Compound; System; Theory; Remark; +2/+1 CTL referenced to the VBM of amorphous ZrO2 [eV]
an O vacancy near the interface of amorphous ZrO2 on amorphous Al2O3; 5.2 Å into the amorphous Al2O3 from interface 1; TASK; "one site in one model; a metastable level in HSE06; a nearby site is lower; a lower state of another sort isn't counted; a lower structure may be missing; the same calculation in HSE06 missed its lab check"; 2.35